First-principles data

HSE06 run on AsSe2Tl in R3m, #160 finished: formation energy per atom = -0.20 eV/atom